Computed values

DFT-HSE06 gives a neutral Cu vacancy in MgCu4Zn3 [P4/mmm] (32-atom cell) a DOS near EF (about ±0.4 eV) of 0.220 states/eV per atom.

DFT (LDA) gives a neutral Ti vacancy (8-fold site) in Ti3Mo2Si3 [Amm2] (32-atom cell, from the pure elements) (remark: doubtful: it includes the strain energy of another functional's geometry) a formation energy E_f of 2.98 eV.

DFT-r2SCAN gives MgB2S4(101) surface [I4/m] (film 12.3 angstroms in thickness) a surface formation energy of 0.29 J/m².

DFT-PBEsol predicts that FrLiPo(100) surface [P4/nmm] (film 7.7 angstroms in thickness) has an ionization potential (IP) of 3.91 eV.

DFT-PBEsol gives a neutral silver interstitial (Ag_i) in KAgF4 [I4/mcm] (24-atom cell, μi = μi(pure element)) a formation energy E_f of 0.51 eV.

DFT-r2SCAN gives Cr2Al [P-3m1] a formation energy from the elements of 0.04 eV atom⁻¹. In the lab, Cr2Al (C11, I4/mmm) shows a formation enthalpy of -32.7 kJ/mol.

DFT-HSE06 predicts that a sheet of SnGeO3 [P21/c] (2 layers) has a computed Eg (direct) of 3.118 eV and a hole effective mass (harmonic mean over directions) of 1.029 m_0.

PET-OMat-S (machine-learned potential) predicts that Hf4NbVGe4 [P4/m] has an isotropic shear modulus μ (Hill approximation) of 87.54 GPa, a VRH Young's modulus of 219.3 GPa, a frequency of the highest optical mode at Γ in the computed cell of 270.1 1/cm, an energy of mixing ΔE_mix (reference states: Hf2NbGe2 and Hf2VGe2, both in space group P4/mbm) of 2.584 meV per atom, a Poisson's ratio (Voigt–Reuss–Hill average) of 0.253 and a longitudinal sound speed in the polycrystalline material of 4.975 km/s.

MACE-MPA-0 (machine-learned potential) gives a bromine substitutional on sulfur (Br_S) (site 2 of 4) in Nb2MoVS8 [P-6m2] (1/24 substitution) (remark: doubtful: it includes the strain energy of another functional's geometry) a ΔE_sub of 0.99 eV.

DFT-r2SCAN gives Sr4MoWO8 [Cmmm] (remark: doubtful: the cell and its end members may not have kept one structure) an energy of mixing ΔE_mix (reference states: Sr2MoO4 and Sr2WO4, both in space group I4/mmm) of -35.98 meV per atom.

HSEsol gives a 2D form of YHBrI [R3m] (2 ML) a computed bandgap of 4.10 eV.

r2SCAN+rVV10 predicts that an indium substitutional on polonium (In_Po) in Cs2PoBr6 [Fm-3m] (1/4 substitution) (remark: doubtful) has a total spin magnetic moment of the cell of 0.490 μ_B and a largest single-site spin moment (m_max) of 0.046 μ_B.

HISS predicts that YRhGe(110) surface [Pnma] (film 9.1 angstroms in thickness) has a computed bandgap of 0.00 eV.

r2SCAN+rVV10 predicts that a 2D form of V3CrSe8 [R-3m] (2 ML) has an average nearest-neighbour interatomic distance of 2.490 angstrom, an out-of-plane distance between the outermost atoms of 9.322 angstrom and a mean interlayer distance of 6.260 angstrom.

DFT (LDA) gives Y4AgZn [P4/mmm] a DOS near EF (about ±0.2 eV) of 1.410 states/eV per atom.

DFT-PBEsol gives a neutral titanium-on-cobalt antisite defect (Ti_Co) in TiCoSn [P6_3/mmc] (36-atom cell, μi = μi(pure element)) (remark: doubtful) a formation energy E_f of 0.48 eV.

r2SCAN+rVV10 gives a 2D form of WMo2Se3Te3 [Cm] (2 ML) (remark: doubtful) an electron affinity of 3.58 eV.

DFT-HSE06 gives a tellurium substitutional on selenium (Te_Se) (next to 1 Ge and 1 Si) in SnGe2SiSe8 [P-4] (1/16 substitution) a computed widest gap in the density of states around EF of 2.481 eV and a computed ε(lowest unoccupied) − ε(highest occupied) of 2.481 eV.

PET-OMat-S (machine-learned potential) predicts that Ta2Se3 [P2_1/m] has a V/N of 20.5 A^3/atom.

DFT-PBEsol gives a neutral carbon vacancy defect (Vac_C) (site 4 of 6) in Al4HfZr2C6 [R3m] (52-atom host supercell) a DOS near EF (about ±0.4 eV) of 0.188 states/eV per atom.

MACE-MPA-0 (machine-learned potential) predicts that La3NiSn [P6_3/mmc] has a formation energy from the elements of -0.46 eV atom⁻¹.

DFT (LDA) gives the (100) surface of TiCoGe [Pnma] (9.2 Å film) (remark: doubtful: it includes the strain energy of another functional's geometry) a surface formation energy of 2.38 J/m².

DFT-HSE06 predicts that a gallium substitutional on germanium (Ga_Ge) in SnGeO4 [Cmmm] (1/8 substitution) (remark: doubtful: it includes the strain energy of another functional's geometry) has a ΔE_sub of 2.16 eV.

DFT-r2SCAN gives an indium substitutional on aluminum (In_Al) (site 1 of 3) in orthorhombic MnAl6 (1/24 substitution) a DOS near EF (about ±0.4 eV) of 0.319 states/eV per atom.